Calculated properties

With HSE06 ΔSCF on r2SCAN geometries, we obtain for the point defect Ir_i in 4H-silicon carbide (4H polytype, charge +3, atom: Ir with 6 C at 2.18 to 2.21 Å and 6 Si at 2.20 to 2.69 Å, part of the defect) (remark: such values missed their lab check, which had only other elements; the frozen core may make Ir's shifts too large) an Ir 4f core-level binding energy shift relative to substitutional Ir on the Si site in charge state +1 of 1.65 eV.